Calculated properties

[HSE06 on r²SCAN geometries] a-InGaZnO4 obtained at a quenching rate of 3 K ps⁻¹, O atom (bonded to 1 In, 1 Ga and 1 Zn; 2.68 Å from the defect) at an O vacancy holding two H (charge 0; as two H on metals; the missing O was bonded to 3 In and 1 Zn; nearest metals Zn at 1.9 Å, In at 2.2 Å, In at 2.2 Å, In at 2.3 Å and Ga at 3.1 Å) (remark: such values missed their lab check; a learned potential made the glass): NQCC C_Q for ¹⁷O = 5.11 MHz